a-InGaZnO (In:Ga:Zn = 1:2:1), In atom (with a share of the trapped electrons; neighbours O at 2.23, 2.24 and 2.33 Å; nearest metal Zn at 3.00 Å; 2.3 Å from the defect) at an O vacancy holding one H (charge -1; as H on metal; the missing O was bonded to 3 In and 1 Ga; nearest metals Ga at 2.3 Å, In at 2.3 Å, In at 2.4 Å, In at 2.5 Å and Zn at 3.1 Å); LAK on r2SCAN geometries (remark: such values missed their lab check, which had only other elements; a learned potential made the glass; it may ionize in a larger cell; metals trap two of the electrons, and in HSE06 such forms are almost never as stable as charge +1; includes a lasting rearrangement of the glass); ¹¹⁵In NMR quadrupolar coupling parameter C_Q: -290 MHz; η (EFG): 0.67
the gas-phase dissociative electron attachment e⁻ + MoMeCl5 → MoCl5⁻ + CH3; r2SCAN-D4//ωB97X-D3(BJ) (remark: not checked against measurements); thermodynamic threshold (T = 0 K): -3.45 eV
bare β-Si3N4(0001), O atom (in O2; bonded to O, and to N of the surface) of reacted O3 (split into O (on Si) and O2 (on N and Si)), coverage 0.67 per nm²; HSE06 ΔSCF on r2SCAN+rVV10 geometries (remark: not checked against measurements; the surface is metastable, as it has a lower form; other products may be lower; less sure, as electrons probably drifted into a level that the hole pulls down); O 1s CLS vs. O-bonded O in gas-phase O3: -2.61 eV
HNMe2 adsorbed on α-cristobalite SiO2(101) with 4.9 single silanols per nm², coverage 0.61 per nm², intact; rev-vdW-DF2//r2SCAN+rVV10 (remark: the same calculation in r2SCAN+rVV10 missed its lab check); adsorption energy (negative if bound): -0.86 eV